Simulation summary

When neutral tin on the germanium site (SnGe) (site 2 of 2) in ordered Sn₀.₅Ge₀.₂Si₀.₃ (Imm2) (30-atom cell, from the pure elements) is calculated with HSE06 (remark: doubtful: it includes the strain energy of another functional's geometry), the formation energy is 0.01 eV.
We ran r2SCAN+D3(BJ)-ATM on a neutral In vacancy (site 2 of 2) in Sc5In3N8 (P2/m) (32-atom cell, from the pure elements) and found that its formation energy is 5.58 eV.
When a neutral vacant rhodium site (VRh) in CdF₆Rh (R-3) (32-atom cell, from the pure elements) is calculated with PET-OMat-S+D3(BJ) (machine-learned potential), the formation energy is 9.28 eV.
When neutral titanium on the zirconium site (TiZr) in ordered Zr₀.₅Ti₀.₅N (P-3m1) (32-atom cell, from the pure elements) is calculated with MACE-MPA-0 (machine-learned potential), the formation energy is -0.08 eV.
When a neutral Mg-on-Zn antisite in Mg2Cu3Zn (P63/mmc) (36-atom cell, from the pure elements) is calculated with PET-MAD-S 1.6 (machine-learned potential), the formation energy is 0.65 eV.
When a neutral vacant gold site (VAu) (site 4 of 5) in Au₇Sr₂Zn (P-4m2) (30-atom cell, from the pure elements) is calculated with r2SCAN, the formation energy is 0.63 eV.
When a neutral Nb vacancy in NaLiNb2Se4 (P-3m1) (32-atom cell, from the pure elements) is calculated with SevenNet-l3i5 (machine-learned potential), the formation energy is 3.22 eV.
We ran HSE06 on neutral interstitial carbon (Cᵢ) in Pd₂PtTe₆ (P-3m1) (36-atom cell, from the pure elements) (remark: doubtful: it includes the strain energy of another functional's geometry) and found that its formation energy is 4.32 eV.
When neutral iron on the tantalum site (FeTa) in FePTa₄ (P4/mcc) (24-atom cell, from the pure elements) is calculated with r2SCAN (remark: doubtful), the formation energy is 1.19 eV.
When a neutral Y-on-Co antisite in YTaCo4B4 (P4/mmm) (40-atom cell, from the pure elements) is calculated with MACE-MPA-0 (machine-learned potential), the formation energy is 4.92 eV.
We ran PBEsol on a neutral vacant gallium site (VGa) (site 1 of 2) in Al₃As₇Ga₄ (C2) (56-atom cell, from the pure elements) (remark: doubtful) and found that its formation energy is 3.46 eV.
We ran SevenNet-0 (machine-learned potential) on neutral interstitial oxygen (Oᵢ) in Ag₃Al₂Au₃ (P-62m) (24-atom cell, from the pure elements) and found that its formation energy is -1.18 eV.
We ran PBEsol on a neutral vacant aluminum site (VAl) (next to 4 Al, 6 Cu and 2 Zr) in Al₅Cu₇Zr (Cm) (26-atom cell, from the pure elements) and found that its formation energy is 2.38 eV.
We ran PET-OMAD-S (machine-learned potential) on neutral copper on the tantalum site (CuTa) (8-fold site) in CuRu₄Ta₃ (Pmmm) (32-atom cell, from the pure elements) and found that its formation energy is 0.77 eV.
We ran optB88-vdW on a neutral S vacancy (3-fold site) in Bi2OS2 (Cmc21) (30-atom cell, from the pure elements) (remark: doubtful: it includes the strain energy of another functional's geometry) and found that its formation energy is 1.89 eV.
When neutral copper on the rhodium site (CuRh) (next to 6 Al and 2 Cu) in Al₅CuRh₆ (C2/m) (36-atom cell, from the pure elements) is calculated with PBEsol, the formation energy is 1.26 eV.
We ran r2SCAN+SOC on a neutral Nb vacancy in Ta2NbO6 (P42/mnm) (36-atom cell, from the pure elements) and found that its formation energy is 0.57 eV.
When a neutral Se vacancy in Cd2Zn2S3Se (Amm2) (32-atom cell, from the pure elements) is calculated with AM05 (remark: doubtful: it includes the strain energy of another functional's geometry), the formation energy is 2.53 eV.
We ran PET-OMAD-S (machine-learned potential) on a neutral Se-on-Te antisite (site 2 of 4) in Hg6ZnSe3Te4 (Cm) (42-atom cell, from the pure elements) and found that its formation energy is -0.19 eV.
When a neutral vacant germanium site (VGe) in Ge₂SbSr₅ (Fmmm) (32-atom cell, from the pure elements) is calculated with r2SCAN+SOC (remark: doubtful: it includes the strain energy of another functional's geometry), the formation energy is 2.63 eV.
When neutral interstitial oxygen (Oᵢ) in CO₃Tl₂ (C2/m) (36-atom cell, from the pure elements) is calculated with r2SCAN, the formation energy is 0.32 eV.
We ran HSE06+D3(BJ) on a neutral W vacancy (site 1 of 3) in NbW3S3Se5 (Cm) (24-atom cell, from the pure elements) (remark: doubtful: it includes the strain energy of another functional's geometry) and found that its formation energy is 5.85 eV.
We ran PBEsol on neutral interstitial yttrium (Yᵢ) in Cu₂GaY₂ (C2/m) (35-atom cell, from the pure elements) and found that its formation energy is 2.89 eV.
When neutral interstitial oxygen (Oᵢ) in Hg₁₀SSeTe₈ (P1) (40-atom cell, from the pure elements) is calculated with HSE06 (remark: doubtful: it includes the strain energy of another functional's geometry), the formation energy is -0.33 eV.
We ran MS-B86bl on neutral rhodium on the nickel site (RhNi) in Ga₂LaNiRh (P4/nmm) (30-atom cell, from the pure elements) (remark: doubtful: it includes the strain energy of another functional's geometry) and found that its formation energy is -0.54 eV.
When a neutral vacant ruthenium site (VRu) in CrMo₂N₄Ru (P3m1) (32-atom cell, from the pure elements) is calculated with PBEsol, the formation energy is -2.12 eV.
We ran r2SCAN on neutral interstitial selenium (Seᵢ) in Cu₄K₂Se₉Y₄ (C2/m) (38-atom cell, from the pure elements) and found that its formation energy is 0.73 eV.
We ran r2SCAN on a neutral vacant nitrogen site (VN) (site 4 of 8) in ordered Sn₀.₅Si₂.₅N₄ (Pm) (28-atom cell, from the pure elements) and found that its formation energy is 1.81 eV.
We ran HSE06 on neutral interstitial chromium (Crᵢ) in Cr (Im-3m) (32-atom cell, from the pure elements) (remark: doubtful: it includes the strain energy of another functional's geometry) and found that its formation energy is 6.73 eV.
When a neutral Zn vacancy in ZnTiO3 (P-1) (30-atom cell, from the pure elements) is calculated with AM05 (remark: doubtful: it includes the strain energy of another functional's geometry), the formation energy is 5.79 eV.
We ran r2SCAN+D3(BJ) on a neutral Ga vacancy (site 1 of 7) in Ga7AlN5P3 (Pm) (32-atom cell, from the pure elements) (remark: doubtful: it includes the strain energy of another functional's geometry) and found that its formation energy is 4.13 eV.
We ran SevenNet-l3i5 (machine-learned potential) on a neutral vacant carbon site (VC) in C₂N₂PbS₂ (C2/c) (28-atom cell, from the pure elements) and found that its formation energy is 1.18 eV.